DFT results

Cu1 Se3 Sr1 Y1 [P2$_{1}$/m], (010) surface plane, film thickness 8.1 Å | DFT-HSE06 | calculated bandgap: 2.65 eV
S4 V3 [C2/m] | DFT-PBEsol | calculated bandgap: 0.00 eV
Si6 Ta1 Ti2 [C222], (001) surface plane, film thickness 6.5 Å | DFT-HSE06 | calculated bandgap: 0.00 eV
K2 Mg2 O7 Si2 [P$\bar{3}$1m], (10$\bar{1}$0) surface plane, film thickness 4.4 Å | DFT-HSE06 | calculated bandgap: 4.17 eV
NaFeGe$_{2}$O$_{6}$ pyroxene | r2SCAN+rVV10 (remark: not the ground state) | calculated bandgap: 1.92 eV
B1 Pt1 [I4/mmm] | DFT-r2SCAN | calculated bandgap: 0.00 eV
Bi1 Sb1 Sc2 Te6 [Cm], freestanding sheet, 2-layer slab | HSEsol | calculated bandgap: 1.12 eV
Si2 Ta2 W1 [P4/mbm], (101) surface plane, film thickness 12.4 Å | HISS | calculated bandgap: 0.00 eV
Ge1 Mo1 Pt2 Si2, thin (010)-oriented layer, thickness ≈ 9 Å, indices referred to the ordered cell, V substituted for the outermost Si | optB88-vdW | calculated bandgap: 0.00 eV
H6 Ru1 Sr2 [Fm$\bar{3}$m], (111) surface plane, film thickness 13.0 Å | HISS+SOC | calculated bandgap: 3.78 eV
As1 Pd1 Rh1, thin (100)-oriented layer, thickness ≈ 8 Å, indices referred to the ordered cell, Co substituted for the outermost Rh | DFT-HSE06 | calculated bandgap: 0.00 eV
F6 In1 Pt1 [C2/m], freestanding sheet, 2-layer slab | DFT-PBEsol | calculated bandgap: 0.00 eV
Ir1 Rh1 Sn1 Zn1, thin (110)-oriented layer, thickness ≈ 9 Å, Ru substituted for the outermost Ir | DFT-HSE06 | calculated bandgap: 0.00 eV
Cu1 Ga1 In1 O4 [Cm] | DFT-r2SCAN | calculated bandgap: 0.00 eV
F4 Ge1 Si3 Sr4 [Pm] | DFT-r2SCAN | calculated bandgap: 0.57 eV
Ca5 Mn1 P4 [Cm] | DFT-r2SCAN (remark: not the ground state) | calculated bandgap: 0.85 eV
Au9CuAg2 [Cmmm] | HISS | calculated bandgap: 0.00 eV
Al1 Cu10 Ga1 Hg4 [Cmmm] | LDA+SOC | calculated bandgap: 0.00 eV
Sn1 Te5 [P2/m], (100) surface plane, film thickness 11.0 Å | optPBE-vdW | calculated bandgap: 0.00 eV
Al2 Cu1 Ga1 Hf3 Rh2 [Amm2] | DFT-HSE06 | calculated bandgap: 0.00 eV
Ag2 O4 P1 [Fddd], (001) surface plane, film thickness 8.9 Å | DFT-r2SCAN | calculated bandgap: 0.00 eV
InSbO3 [R-3], sheet, 1 layer | HSE06+D3(BJ) | calculated bandgap: 4.46 eV
CaAuBiSe3 [P21/m] | DFT (LDA) | calculated bandgap: 0.00 eV
Al1 Mg2 Na1 S3 Se1 [Cm] | DFT-HSE06 | calculated bandgap: 4.11 eV